Task: estimate the r2SCAN ΔSCF on HSE06 geometries result for a Si atom (bonded to 3 O at 1.64 to 1.65 Å and 1 Si at 2.42 Å; 1.5 Å from the defect's centre; 1.3 Å into the amorphous SiO2 from the interface) at an O vacancy (charge 0; 2.6 Å into the amorphous SiO2 from the interface) in a stack of SiO2 on Si(001) under 1.5% biaxial tension (remark: atoms' shifts narrowly missed their lab check; one small model of the interface; the frozen core made Si's shifts 12% too large in test molecules; includes this model's interface dipole).
Answer: core-level Si 2p binding-energy shift (relative to the mean line inside the Si without the defect) 3.17 eV

Task: estimate the HSE06 ΔSCF on r2SCAN geometries result for the platinum-indium pair (Pt_Si–In_Si) in diamond cubic Si (Fd3̄m, No. 227) (charge +1, atom: Si with 1 Pt at 2.34 Å and 3 Si at 2.36 to 2.37 Å, 2.3 Å from the defect) (remark: such values missed their lab check; one k-point can split like atoms by about 0.3 eV; the frozen core may make Si's shifts 10 to 20% too large; less sure, as charge may have moved towards the hole).
Answer: core-level Si 2p binding-energy shift (relative to the perfect crystal) 0.58 eV

Task: estimate the PBEsol ΔSCF on HSE06 geometries result for a Si atom (bonded to 4 O at 1.57 to 1.76 Å; 2.6 Å from the defect's centre; 5.4 Å into the amorphous SiO2 from the interface at the C face (000-1) of 4H-SiC) at an O vacancy (charge +2; 3.8 Å into the amorphous SiO2 from the interface at the C face (000-1) of 4H-SiC) in a stack of 4H-SiC/SiO₂ heterostructure formed on the polar faces (remark: atoms' shifts narrowly missed their lab check; one small model of the interface; atoms move off their sites; the frozen core made Si's shifts 12% too large in test molecules; includes this model's interface dipole).
Answer: core-level Si 2p binding-energy shift (relative to the mean line inside the 4H-SiC without the defect) 4.47 eV, initial-state part of the Si 2p shift (relative to the mean line inside the 4H-SiC without the defect) 2.86 eV and final-state (screening) part of the Si 2p shift (relative to the mean line inside the 4H-SiC without the defect) 1.61 eV